{"formula": "Au₃Ba₃O", "sg": "C2/m", "xc": "r²SCAN", "calculated band gap [eV]": 0.00}
{"formula": "Cu₄FeZn₅", "sg": "P4/mmm", "xc": "r²SCAN", "net moment [μB/atom]": 0.25}
{"formula": "LiPuSe₃Sr", "sg": "P2₁/m", "xc": "r2SCAN+rVV10", "other spins edge below the valence band top [eV]": 1.21, "other spins edge above the conduction band bottom [eV]": 0.63}
{"formula": "Si₆VW₂", "sg": "C222", "xc": "r²SCAN", "plasma frequency [eV]": 2.78, "rms Fermi velocity [×10⁵ m/s]": 4.03, "resistivity times mean free path [×10⁻¹⁶ Ω m²]": 26.7, "lowest plasma frequency [eV]": 1.93, "highest plasma frequency [eV]": 3.95, "resistivity times mean free path along best axis [×10⁻¹⁶ Ω m²]": 13.2}